Calculated properties

| formula | space group | case | method | remark | result |
|---|---|---|---|---|---|
| InAl3As4 | P-43m, #215 | aluminum-site beryllium, ordered alloy, chemical potentials referenced to the elemental phases | r2SCAN with HSE06 band edges | not checked against measurements | formation energy with Fermi level in mid gap 0.84 eV; most stable charge with Fermi level in mid gap -1 e |
| hexagonal 2H-WS2 (P63/mmc) with W sites 3.12% occupied by V (5.7×10²⁰ dopants/cm³) | - | layered bulk, periodic dopants (q = 0), undoped r2SCAN+rVV10 cell, w/o SOC | LAK on r2SCAN+rVV10 geometries | not checked against measurements | Fermi level below the valence band edge (undoped host with as many holes in rigid bands) 0.368 eV; density of states at the Fermi level (undoped host with as many holes in rigid bands) 2.6e+21 per eV per cm³ |
| zinc-blende GeSi | F-43m, #216 | germanium-site sulfur, modeled as ordered, uncharged defect | HSE06 | rough, as its electronic state depends on the k-points | distance from S to Si (the 4 nearest Si) 2.46 Å |
| clean wz-ZnO(10-10) surface | - | ordered monolayer of the carboxylic acid C19H38O2 (R-COOH → RCOO* + H*, R = octadecyl, H* on a surface anion), Γ = 2.98 molecules nm⁻², 1/cell | rev-vdW-DF2 | this kind of calculation missed its lab check | monolayer thickness (from the uncoated surface's top atom to the molecules', not counting H) 14.5 Å |
| Si3N4/GaN (polar faces) | - | Si atom (bonded to 3 N at 1.75 to 1.83 Å and 1 Si at 2.57 Å; 1.3 Å from the defect's centre; 3.3 Å into the amorphous Si3N4 from the interface at the N face (000-1) of GaN) at an N vacancy (charge +1; 4.0 Å into the amorphous Si3N4 from the interface at the N face (000-1) of GaN) in a stack | PBEsol ΔSCF on HSE06 geometries | atoms' shifts narrowly missed their lab check; one small model of the interface; the frozen core made Si's shifts 12% too large in test molecules | core-level Si 2p binding-energy shift (relative to the mean line inside the amorphous Si3N4 without the defect) -0.40 eV; initial-state part of the Si 2p shift (relative to the mean line inside the amorphous Si3N4 without the defect) 0.05 eV; final-state (screening) part of the Si 2p shift (relative to the mean line inside the amorphous Si3N4 without the defect) -0.45 eV |
| slab model of the orthorhombic Pca21 ZrO2 (010) surface (free-standing, 6 cation layers) | - | polar c axis, 2×1 cell, bare, Ge-doped with 1 Ge replacing Zr per 54 Å² cell, dopants in the second cation layer | r2SCAN on r2SCAN+rVV10 geometries | the same calculation in r2SCAN+rVV10 missed its lab check | segregation energy from the film's middle (negative if favorable) -0.323 eV per Ge |
| amorphous gallium zinc oxide with an atomic Ga:Zn ratio of 1:5 | - | O atom (bonded to 1 Ga and 3 Zn; 3.77 Å from the defect) at interstitial H (charge -1; as a hydroxyl; nearest metals Zn at 2.4 Å, Zn at 2.5 Å, Zn at 2.5 Å, Zn at 2.8 Å and Zn at 3.1 Å) | HSE06 on r2SCAN geometries | such values missed their lab check; a learned potential made the glass; it may ionize in a larger cell; metals trap two of the electrons, and in HSE06 such forms are almost never as stable as charge +1 | quadrupole coupling C_Q of ¹⁷O -2.75 MHz |
| Zn and Hf co-doped wurtzite Al0.67Sc0.33N (4.17% and 4.17% of cation sites, respectively) | - | zero external stress, single Al28Sc16Hf2Zn2N48 SQS cell, lowest-lying free (unconstrained) switching path found, 48-f.u. cell | LDA | not checked against measurements | switching barrier 15.2 meV per formula unit |